With DFT-r2SCAN, we obtain for La4Rh4AlIn (C2/m) a heat of formation of -0.82 eV per atom. Calculations on trigonal Cr1 I6 Li1 Rb2 (P-3m1, trigonal) with MACE-MPA-0 (machine-learned potential) yield a heat of formation of -1.15 eV per atom. Calculations on rhombohedral Be4 Hg3 S6 Se1 (R3m, rhombohedral) with SCAN (remark: doubtful: it includes the strain energy of another functional's geometry) yield a heat of formation of -0.63 eV per atom. With DFT-r2SCAN, we obtain for Zr3TiPt4Pd8 (I4/mmm) a heat of formation of -0.90 eV per atom. With DFT-PBEsol, we obtain for rhombohedral Ga1 N1 Zr6 (R-3, rhombohedral) a heat of formation of -0.62 eV per atom. Calculations on tetragonal Cd1 Hg1 S4 Zn2 (I-42m, tetragonal) with DFT-HSE06 (remark: doubtful: it includes the strain energy of another functional's geometry) yield a heat of formation of -0.69 eV per atom. Calculations on monoclinic F2 I1 Na1 Sn1 (P21/m, monoclinic) with MS2 (remark: doubtful: it includes the strain energy of another functional's geometry) yield a heat of formation of -1.88 eV per atom. Calculations on trigonal Ag4 Cu1 In3 (P3m1, trigonal) with PET-OMat-S (machine-learned potential) yield a heat of formation of 0.05 eV per atom.